Calculated properties

[r2SCAN meta-GGA] SrCaCu2P2 [P-3m1], neutral Ca vacancy, 24-atom cell: mean outward shift of the defect site's first shell of neighbours = -0.027 Å, largest shift of a host atom = 0.089 Å
[DFT (PBEsol)] Pt9CoFe2 [P4/mmm], neutral Pt_{Fe}, 48-atom cell, from the pure elements (remark: not the ground state): formation energy = 0.46 eV
[r2SCAN meta-GGA] Pt4Cu3Al3 [P3m1]: lattice constant a = 4.166 Å, lattice constant c = 10.25 Å, density = 11.34 g/cm³, mean distance to the nearest neighbour = 2.487 Å, shortest distance between two atoms = 2.456 Å
[mBEEF] AlScGe (100) surface [Cmcm], 3.9 Å film: computed band gap = 0.00 eV
[B3PW91] tetragonal scheelite BiVO4 [I41/a], S substituting for O, 6.25% S: computed widest gap near the Fermi level = 3.165 eV, computed gap between filled and empty levels = 3.165 eV
[DFT-LDA] ScPdIn5 [P4/mmm], Ta substituting for Sc, 1 in 4: density of states within about 0.4 eV of the Fermi level = 0.474 states/eV per atom
[SCAN+rVV10] SnZnLi2Se4 [Pc], Pb_{Li} (site 1 of 2), 1 in 8 (remark: doubtful: it includes the strain energy of another functional's geometry): substitution energy = 2.89 eV
[HSE06 hybrid DFT] Sn4Pb2S3Se3 (10-10) surface [P-3m1], 3.6 Å film: electron affinity = 3.80 eV
[rVV10] CdGe2O5 (100) surface [P-1], 9.7 Å film (remark: doubtful: it includes the strain energy of another functional's geometry): surface energy = 1.40 J/m2
[r2SCAN meta-GGA] CrB-type MnB (001) surface, 17.6 Å film: computed band gap = 0.00 eV [expt.: bulk MnB (Pnma): band gap = 0 eV (a metal, no gap)]
[HSE06 hybrid DFT] Sb6S4Se2Te3, ultrathin sheet (remark: doubtful): electron affinity = 4.21 eV
[optB86b-vdW] Al3CoRu2 [Fmmm], Pt_{Al} (next to 2 Co and 6 Ru), 1 in 12 (remark: doubtful: it includes the strain energy of another functional's geometry): substitution energy = 1.62 eV
[HSE06 hybrid DFT] Mg2SeTe (110) surface [P4/mmm], 17.1 Å film: surface energy = 0.19 J/m2
[DFT (PBEsol)] MoLaO4 (010) surface [C2/c], 11.4 Å film: magnetic moment = 0.17 μB/atom
[HISS] D022 TaPd3 [I4/mmm], Sn substituting for Ta, 20% Sn: density of states within about 0.4 eV of the Fermi level = 0.292 states/eV per atom
[r2SCAN+rVV10] Cr4Mo (100) surface [I4/m], 9.7 Å film: density of states within about 0.2 eV of the Fermi level = 0.855 states/eV per atom
[PBEsol+DMFT] NiLaO2 [P4/mmm]: largest lasting moment of a d shell in the paramagnet = 0.813 μB, largest instantaneous moment of a d shell = 1.081 μB
[DFT (PBEsol)] BiSn2Au [R-3m]: density of states within about 0.2 eV of the Fermi level = 0.503 states/eV per atom, mean Fermi velocity = 9.564 10⁵ m/s
[HSE06 hybrid DFT] Ti [P6/mmm], Ni_{Ti} (14-fold site), 1 in 36: substitution energy = 0.99 eV
[EAM (force field)] Ni5Pd2Pt2 [C2/m]: bulk modulus = 191 GPa
[HSEsol] VTi2Hf2Se10 [C2/m], ultrathin sheet, 2 layers: magnetic moment = 0.11 μB/atom
[PET-OMat-S (machine-learned potential)] MoCrCaO6 [Cm]: elastic Debye temperature = 335.6 K
[TASK] Zn2AuBaSi (100) surface [I4mm], 4.4 Å film (remark: doubtful): density of states within about 0.2 eV of the Fermi level = 0.338 states/eV per atom
[r2SCAN+D3(BJ)] BiTe2Br4 [P-1], I_{Te} (site 2 of 2), 1 in 8: lattice constant a = 7.249 Å, lattice constant b = 7.718 Å, lattice constant c = 9.492 Å, mean distance from the doped site to its 2 nearest neighbours = 2.870 Å, change in volume per atom = 4.394 %
[HISS] Zr2Rh2Au [P4/mbm], (100) surface, 3.7 Å film: computed band gap = 0.00 eV
[r2SCAN meta-GGA] SnGaAg2Ba [P4/nmm]: lattice constant a = 4.811 Å, lattice constant c = 10.87 Å, density = 7.148 g/cm³, mean distance to the nearest neighbour = 2.889 Å, shortest distance between two atoms = 2.657 Å
[GAM] ScMoO2 [R-3m]: density of states within about 0.2 eV of the Fermi level = 0.509 states/eV per atom, mean Fermi velocity = 4.501 10⁵ m/s
[MACE-MPA-0 (machine-learned potential)] Cu8AuNi2 [C2/m]: formation energy = 0.00 eV/atom
[DFT (PBEsol)] Pt3SSe3Te2 (010) surface [Cm], 3.9 Å film: electron affinity = 4.56 eV
[r2SCAN meta-GGA] Ni3Mo4 [Cmmm], Cr_{Mo} (15-fold site), 1 in 16 (remark: doubtful: the cells may be in different spin or electronic states, so their differences needn't come from the stated change): density of states within about 0.4 eV of the Fermi level = 0.938 states/eV per atom
[DFT-LDA] AlSeAt [C2/m], neutral Al_{Se}, 36-atom cell: net spin moment of the cell = 1 μB, largest spin moment on one atom = 0.325 μB
[PBEsol+SOC] GdMn2Si2 [I4/mmm], (100) surface, 3.9 Å film: work function = 4.15 eV